formula  space group  method  result
WPtTe4  P21/m  r2SCAN+D3(BJ)  energy of formation -0.18 eV/atom
CrFeAl2  P4/mmm  DFT (LDA)  lattice constant a 2.853 Å; lattice constant c 5.938 Å